compound  case  theory  remark  E$_{seg}$ at the most stable site (reference: most stable site in bulk Ru, negative = bound) [eV]
Ag at the (11-23)[1-100] symmetric tilt grain boundary in hcp Ru  1.21 solute atoms per nm²  RPBE  the same calculation in r2SCAN missed its lab check  -1.19